Calculated properties

* wurtzite aluminum nitride (space group P63mc), (Ca(Al)–H(i)) defect complex, net spin 1 μB at charge +1 and 0 μB at charge 0: DD-r2SCAN (remark: such values missed their lab check) spectral width of the emission at T = 0 K (e⁻ capture, initial q = +1) 0.57 eV
* diamond (carbon), (Be(C)–V(C)) defect complex, net spin 2 μB at charge -2 and 1 μB at charge -3: HISS (remark: an unsure charge correction; such values missed their lab check) spectral width of the emission at T = 0 K (e⁻ capture, initial q = -2) 0.25 eV, emission linewidth at 0 K for hole capture by the -3 charge state 0.26 eV